PBEsol on HSE06 geometries run on C (Fd-3m, cubic), Ru_C center, charge -1, spin 1/2, about C3v symmetry, nucleus: Ru with 12 C at 1.81 to 2.58 Å, part of the defect and with the most spin (remark: transition-metal guests' couplings missed their lab check; the orbital term is left out, and may be large) finished: isotropic hyperfine coupling constant a_iso for ruthenium-101 = -11.2 MHz, ¹⁰¹Ru uniaxial hyperfine parameter (A∥ − A_iso)/2 = -41.2 MHz